{"compound": "tetragonal (P42/nmc) ZrO2 with Gd on 12.5% of the cation sites and F on 6.25% of the anion sites", "system": "stress-free, one quasi-random Zr28Gd4O60F4 cell", "method": "DFT (LDA)", "remark": "the same calculation in r2SCAN+rVV10 missed its lab check", "orientationally averaged static dielectric constant, clamped cell": 36.3, "smallest principal static relative permittivity, strain-clamped": 23.7, "second-largest principal static permittivity at constant strain": 40.1, "largest eigenvalue of the static dielectric tensor at fixed strain": 45.0}
{"compound": "CH3C(C)CH* dissociation to CH3C(C)C* + H* at the (111) surface of rhodium", "method": "r2SCAN+rVV10//rev-vdW-DF2", "remark": "the same calculation in rev-vdW-DF2 missed its lab check; the slab's lower magnetic state isn't used", "reaction barrier measured from the adsorbed reactant [eV]": 0.72}
{"compound": "HCOOH* + O* → HCOO* + OH* over Mo(110) at an O precoverage of 10.7 per nm²", "system": "supercell area of 1.12 nm²", "method": "harmonic transition-state theory on RPBE//rev-vdW-DF2", "remark": "the layer rearranges into a lower form than its reference; the layer has a lower arrangement that the search missed", "log10 of the forward rate constant in s⁻¹ at 200 °C, per site at unit coverages": 11.4, "log10 of the forward rate constant in s⁻¹ at 300 °C, per site at unit coverages": 11.7, "log10 of the forward rate constant in s⁻¹ at 400 °C, per site at unit coverages": 12.0}
{"compound": "gas-phase reaction GaCl2(NiPr2) → GaHCl2 + iPrN=CMe2", "method": "r2SCAN-D4//PBE0-D3(BJ)", "remark": "not checked against measurements", "enthalpy change of the reaction at 298 K [kJ/mol]": 102.4}